With r2SCAN+rVV10, we obtain for Mo7PdSe16 [P1, triclinic] a ΔHf of -0.6 eV per atom. Calculations on Cu3ScO6 [Cmmm] with r²SCAN yield a ΔHf of -1.4 eV per atom. Calculations on S4Se2Zr5 [C2/m, monoclinic] with r²SCAN yield a ΔHf of -1.7 eV per atom. With r²SCAN, we obtain for BaGa3Pt2 [Cmcm, orthorhombic] a ΔHf of -0.8 eV per atom. With r²SCAN, we obtain for ZnAlON [Pca21] a ΔHf of -1.7 eV per atom. Calculations on PdSe5Tb6 [C2/m, monoclinic] with r²SCAN yield a ΔHf of -1.9 eV per atom. Calculations on HgPm4Se3 [I4/mmm, tetragonal] with PBEsol yield a ΔHf of -1.6 eV per atom. With r2SCAN+rVV10, we obtain for InSb3Se6 [R3m] a ΔHf of -0.4 eV per atom. With r²SCAN, we obtain for AuRbS2Se [C2/c, monoclinic] a ΔHf of -0.5 eV per atom. Calculations on LuMoO4 [C2/c] with HSE06 yield a ΔHf of -2.7 eV per atom. Calculations on Al2O4Pb [Ama2, orthorhombic] with r²SCAN yield a ΔHf of -2.7 eV per atom. With r²SCAN, we obtain for KO7P2Y [Cmcm, orthorhombic] a ΔHf of -2.9 eV per atom. With r2SCANh, we obtain for AuLi16S32Tl15Zn16 [P1, triclinic] a ΔHf of -0.9 eV per atom. With r2SCAN+rVV10, we obtain for CsTe3TmZn [Cmcm, orthorhombic] a ΔHf of -1.3 eV per atom. With PBEsol, we obtain for C3TaTi2 [Pnma, orthorhombic] a ΔHf of -0.9 eV per atom. Calculations on Sn2O3 [P21/c] with optB86b-vdW yield a ΔHf of -1.6 eV per atom. With r²SCAN, we obtain for B3Ir4Zn [Pmmm, orthorhombic] a ΔHf of -0.3 eV per atom. Calculations on La2Te5 [Cmcm] with r2SCAN+rVV10 yield a ΔHf of -1.4 eV per atom. Calculations on Cu3P12ReSi8 [P1, triclinic] with r²SCAN yield a ΔHf of -0.2 eV per atom. With r²SCAN, we obtain for Hf2N3Na [P-3m1, trigonal] a ΔHf of -1.7 eV per atom. Calculations on AuRbSe [Cmcm, orthorhombic] with r2SCAN+rVV10 yield a ΔHf of -0.8 eV per atom. With r2SCAN+rVV10, we obtain for Zn2BeO3 [Cc] a ΔHf of -2.1 eV per atom. Calculations on Al9Rh3Y2 [Cmcm, orthorhombic] with r²SCAN yield a ΔHf of -0.9 eV per atom. With r2SCAN+rVV10, we obtain for AgCs2F12In3 [R-3m, rhombohedral] a ΔHf of -2.7 eV per atom. Calculations on Rh2MoO6 [P42/mnm] with r2SCAN+rVV10 yield a ΔHf of -1.5 eV per atom. With r²SCAN, we obtain for FePTa [Pnma, orthorhombic] a ΔHf of -0.7 eV per atom. Calculations on CrO36Zn35 [P3m1, trigonal] with r²SCAN yield a ΔHf of -1.6 eV per atom. Calculations on Cu4GdHg [F-43m, cubic] with r²SCAN yield a ΔHf of -0.2 eV per atom. With r²SCAN, we obtain for Ca2Rh3Zn [R-3m, rhombohedral] a ΔHf of -0.5 eV per atom. Calculations on O2V(B) [C2/m, monoclinic] with HSE06 yield a ΔHf of -2.6 eV per atom. Measurements on V2O4 (monoclinic distorted rutile, P21/c) find a formation enthalpy of -341.2 kcal/mol, or -2.466 eV/atom (298.15 K). With HSE06, we obtain for BaO6SiTe [P312, trigonal] a ΔHf of -2.2 eV per atom. With HSE06, we obtain for CsLiZn3O4 [Cm] a ΔHf of -1.5 eV per atom.